Computed values

Calculations on a (11-20)-oriented phase III KNO3 surface (t_film = 11.0 Å) with DFT-r2SCAN yield a surface energy of 0.2 J/m². Calculations on a (001)-oriented Ta4InTe4Se4 surface (space group F-43m, No. 216) (t_film = 16.5 Å) with DFT-PBEsol yield a surface energy of 0.3 J/m². With DFT-PBEsol, we obtain for the (001) surface of B19 TiPt (space group Pmma) (9.6 Å film) a surface energy of 2.0 J/m². Calculations on a (110)-oriented RuCoGa2 surface (space group P4/mmm, No. 123) (t_film = 8.2 Å) with MACE-MPA-0 (machine-learned potential) yield a surface energy of 1.5 J/m². With rigid-ion Morse (force field), we obtain for a (11-20)-oriented MgZnO2 surface (space group R-3m, No. 166) (t_film = 4.6 Å) a surface energy of 2.0 J/m². With PBE+D3, we obtain for a (010)-oriented GaAlP2 surface (space group Pmc21, No. 26) (t_film = 6.7 Å) (remark: doubtful: it includes the strain energy of another functional's geometry) a surface energy of 0.8 J/m². With DFT-PBE, we obtain for a (010)-oriented GaAlB2N4 surface (space group Cm, No. 8) (t_film = 7.1 Å) (remark: doubtful: it includes the strain energy of another functional's geometry) a surface energy of 1.1 J/m². With AM05, we obtain for a (10-10)-oriented TaN surface (space group P-62m, No. 189) (t_film = 12.0 Å) (remark: doubtful: it includes the strain energy of another functional's geometry) a surface energy of 3.1 J/m². Calculations on a (010)-oriented PtPdSi2 surface (space group Pmc21, No. 26) (t_film = 6.0 Å) with DFT-PBEsol yield a surface energy of 2.2 J/m². With MACE-MPA-0 (machine-learned potential), we obtain for the (001) surface of TiB (space group Pnma) (9.1 Å film) a surface energy of 3.0 J/m². With SCAN, we obtain for the (010) surface of In2GaPSb2 (space group Imm2) (6.7 Å film) (remark: doubtful: it includes the strain energy of another functional's geometry) a surface energy of 0.6 J/m². With DFT (LDA), we obtain for a (100)-oriented MgZn2Te3 surface (space group Imm2, No. 44) (t_film = 8.7 Å) (remark: doubtful: it includes the strain energy of another functional's geometry) a surface energy of 0.4 J/m². With DFT-PBE, we obtain for a (100)-oriented SrRu2As2 surface (space group I4/mmm, No. 139) (t_film = 6.2 Å) (remark: doubtful: it includes the strain energy of another functional's geometry) a surface energy of 1.4 J/m². Calculations on a (11-20)-oriented TaNbN surface (space group P3m1, No. 156) (t_film = 6.2 Å) with r2SCAN+SOC (remark: doubtful: it includes the strain energy of another functional's geometry) yield a surface energy of 2.8 J/m². With DFT-r2SCAN, we obtain for a (100)-oriented KCu3S2 surface (space group C2/m, No. 12) (t_film = 19.8 Å) (remark: doubtful: it includes the strain energy of another functional's geometry) a surface energy of 0.5 J/m². With DFT-PBE, we obtain for a (11-20)-oriented CoNiCu surface (space group P3m1, No. 156) (t_film = 3.8 Å) a surface energy of 2.0 J/m².